Computed values

beta-PbO [Pbcm, no. 57] | HSE06+D3 | longest Pb bond length in the first coordination shell: 2.463 angstrom